Calculated properties

According to ωB97X-D3(BJ), gaseous PdH⁻ (singlet, anion of: palladium monohydride) has an internuclear separation R(Pd–H) of 1.554 Å.